Simulation summary

rhodium deposited at 60 monolayers per second on the (100) face of rhodium at 750 K by VASP (PBE) -> diffusion barrier on the terrace 0.800 eV, barrier for diffusion down a step 1.03 eV, log₁₀ of the island density N in cm⁻² 12.61, uncoated seed fraction at a nominal thickness of 1 ML 25.5 %, share of atoms swapped into the seed layer 0.0 %
Ag grown on Pd(100) at 330 K with a deposition rate of 0.5 ML/s by VASP (PBE) -> diffusion barrier on the terrace 0.474 eV, barrier for diffusion down a step 0.469 eV, log₁₀ of the island density N in cm⁻² 12.43, uncoated seed fraction at a nominal thickness of 1 ML 14.4 %, share of atoms swapped into the seed layer 0.0 %
Au grown on Pd(100) at 350 K with a deposition rate of 0.2 ML/s by PBE -> diffusion barrier on the terrace 0.594 eV, barrier for diffusion down a step 0.502 eV
Ag on Ag(100) at −2% strain, at 260 K and 0.5 ML/s by PBE -> diffusion barrier on the terrace 0.412 eV, barrier for diffusion down a step 0.512 eV
Pd on Pd(100) at +2% strain, at 350 K and 0.003 ML/s by VASP (PBE) -> diffusion barrier on the terrace 0.761 eV, barrier for diffusion down a step 0.899 eV, log₁₀ of the island density N in cm⁻² 12.79, uncoated seed fraction at a nominal thickness of 1 ML 30.2 %, share of atoms swapped into the seed layer 0.0 %